Computed values

[r2SCAN] Hf4NbC4 (I4/m): crystallographic density D_x = 11.64 g/cm³, E_hull (compound itself excluded from the hull) = 70 meV per atom, E_coh per atom = 7.83 eV/atom, density of states at the Fermi energy = 0.46 per eV per atom
[r2SCAN+U] Ru2VO4F2 (Pmn21): E_f = -1.87 eV/atom
[r2SCAN+rVV10] AlCrO4F (P4122): volume = 12.1 Å3/atom
[r2SCAN] NbGa₃C₆ (Pm3̄m, cubic): crystallographic density D_x = 3.49 g/cm³, E_hull (compound itself excluded from the hull) = 1084 meV per atom, E_coh per atom = 5.12 eV/atom, density of states at the Fermi energy = 0.26 per eV per atom
[r2SCAN] MnRhZnSn (I4̄m2, tetragonal): volume = 15.7 Å3/atom
[r2SCAN] Ti₂Cr₃Ge₄ (Pnma, orthorhombic): maximum local moment m_max = 2.83 μB, net magnetization = 0.00 T, magnitude of the spin polarization at the Fermi level = 0.00 %, FM stabilisation energy against the most favourable competing order = -81 meV per magnetic atom
[r2SCAN] SrTa₃O₄ (Ama2, orthorhombic): volume = 14.1 Å3/atom
[r2SCAN] NaCoMn2S4 (Pmn21): volume = 21.6 Å3/atom